Simulation summary

Formula; Space group; System; Method; Remark; Result
Ta2Cr2C3; No. 12; -; MS-PBEl; -; density of states within about 0.2 eV of the Fermi level 0.469 states/eV per atom
Ti2SnN; R-3m; -; HISS; -; "density of states within about 0.2 eV of the Fermi level 0.449 states/eV per atom; mean Fermi velocity 5.644 10⁵ m/s"
Ag3NiMg2; No. 166; -; DFT (r2SCAN); -; density of states within about 0.2 eV of the Fermi level 0.413 states/eV per atom
WTaB; No. 63; -; DFT (PBEsol); -; "density of states within about 0.2 eV of the Fermi level 0.304 states/eV per atom; shear modulus (Hill average) 192.2 GPa; Young's modulus (Hill average) 478.1 GPa; Drude plasma energy (mean over directions) 4.671 eV; resistivity times mean free path, ρλ (mean over directions) 14.72 10⁻¹⁶ Ω m²; Poisson's ratio (Hill average) 0.243"
GaInSbP; No. 129; -; r²SCAN+SOC; doubtful; density of states within about 0.2 eV of the Fermi level 0.336 states/eV per atom
Zr2P2O; C2/m; -2% biaxial strain in the (100) plane; HISS+SOC; -; "density of states within about 0.2 eV of the Fermi level 0.078 states/eV per atom; energy relative to the unstrained cell 11.69 meV/atom; mean in-plane stress, positive in tension -5.079 GPa"
AlB3P2As2; No. 156; +2% (0001) biaxial strain; WC; -; density of states within about 0.2 eV of the Fermi level 0.101 states/eV per atom
NiAs-type ScTe; -; -2% (11-20) biaxial strain; hybrid DFT (HSE06); -; "density of states within about 0.2 eV of the Fermi level 0.511 states/eV per atom; energy relative to the unstrained cell 7.828 meV/atom; mean in-plane stress, positive in tension -2.544 GPa"
AuPtIrMn; No. 47; at the lattice parameters of TiIrPtAu; hybrid DFT (HSE06); -; "density of states within about 0.2 eV of the Fermi level 0.475 states/eV per atom; spin polarisation near the Fermi level -0.50 %; largest spin moment on one atom 4.324 μB"
Ag2Cd2CaBa; No. 164; at the lattice parameters of BaCaAu2Ag2; hybrid DFT (HSE06); -; density of states within about 0.2 eV of the Fermi level 0.522 states/eV per atom
TaNi2Si3; P-4m2; -; r²SCAN+rVV10; -; density of states within about 0.2 eV of the Fermi level 0.453 states/eV per atom
Sn7Si; No. 160; -0.75% (11-20) biaxial strain; r²SCAN+SOC; -; density of states within about 0.2 eV of the Fermi level 0.040 states/eV per atom